{"compound": "AgLiAl2Se4", "space_group": "I-4", "method": "PBE0+SOC", "bulk elastic modulus [GPa]": 47}
{"compound": "LaPd5P", "space_group": "P4/mmm", "method": "PET-OMat-S (machine-learned potential)", "bulk elastic modulus [GPa]": 120}
{"compound": "LaAlS2", "space_group": "P21/m", "method": "PET-MAD-S 1.6+D3(BJ) (machine-learned potential)", "bulk elastic modulus [GPa]": 59}
{"compound": "ScZr2HgN", "space_group": "P4/mmm", "method": "SG4", "bulk elastic modulus [GPa]": 148}
{"compound": "In2Al3As2Sb3", "space_group": "R3m", "method": "SevenNet-0 (machine-learned potential)", "bulk elastic modulus [GPa]": 46}
{"compound": "SrTe3", "space_group": "P4/mbm", "method": "PBEsol", "bulk elastic modulus [GPa]": 39}
{"compound": "NiPdZn2As2", "space_group": "P-4m2", "method": "PET-OMat-S (machine-learned potential)", "bulk elastic modulus [GPa]": 103}
{"compound": "Cd5HgS2Te4", "space_group": "P3m1", "method": "Stillinger-Weber (force field)", "bulk elastic modulus [GPa]": 47}
{"compound": "Ca2Au2AsP", "space_group": "P3m1", "method": "r²SCAN", "remark": "doubtful", "bulk elastic modulus [GPa]": 73}
{"compound": "CdZrNi2", "space_group": "P4/mmm", "method": "PBEsol", "bulk elastic modulus [GPa]": 127}
{"compound": "Ca2AsSb2", "space_group": "Immm", "method": "MACE-MPA-0 (machine-learned potential)", "bulk elastic modulus [GPa]": 46}
{"compound": "Hg5S4Te", "space_group": "R3m", "method": "Stillinger-Weber (force field)", "bulk elastic modulus [GPa]": 62}
{"compound": "Ag2CuSn", "space_group": "Pmmm", "method": "PET-OMat-S (machine-learned potential)", "bulk elastic modulus [GPa]": 80}
{"compound": "BaPtZnAl2", "space_group": "I4mm", "method": "HSE06", "bulk elastic modulus [GPa]": 58}
{"compound": "YCu2Pb", "space_group": "Fm-3m", "method": "PBEsol", "bulk elastic modulus [GPa]": 84}
{"compound": "Ti2WNi", "space_group": "Fm-3m", "method": "MACE-MPA-0 (machine-learned potential)", "bulk elastic modulus [GPa]": 178}